DFT results

MgYAu4Zn2 (space group R-3m, #166), scandium at the yttrium position, 1 of 4 replaced by PET-OMAD-S (machine-learned potential) → substitution energy 0.3 eV
Zr3C, (11-20) film, ≈8 Å thick, Zr → Hf substitution at the outermost Zr sites by DFT-r2SCAN → mean density of states in a window of roughly ±0.2 eV centred on EF 1.020 states/eV per atom
Ti3AlB4 (space group Pmmm, #47), neutral boron monovacancy (8-fold site), 32-atom supercell, elemental reference states by DFT-HSE06 (remark: doubtful: it includes the strain energy of another functional's geometry) → formation energy 3.1 eV
Sc2ZrN2 (space group R-3m, #166), hafnium at the scandium position, 1 of 14 replaced by r2SCAN+SOC → mean density of states in a window of roughly ±0.4 eV centred on EF 0.515 states/eV per atom